niobium vanadium sulfide NbV₃S₁₂ in P1 by rev-vdW-DF2 → mean distance from V to its 8 nearest neighbours 2.471 Å